We ran r2SCAN meta-GGA on a neutral silver vacancy defect (site 4 of 7) in Ag14SnGe (space group Amm2) (32 atoms/cell) and found that its N(E) within ~0.4 eV of EF is 0.280 states/eV per atom.

When V2Pt3Se5Te5 (space group Cm) is calculated with HISS, the theoretical VBM–CBM gap is 0.00 eV.

When K2Pd3Se4 (space group Fmmm) is calculated with r2SCAN meta-GGA (remark: doubtful), the hole conductivity effective mass (directional harmonic mean) is 0.919 mₑ.

We ran r2SCAN meta-GGA on the (010) surface of Pt3SSe3Te2 (space group Cm) (5.8 Å film) (remark: doubtful: it includes the strain energy of another functional's geometry) and found that its surface energy per unit area is 0.83 J/m2.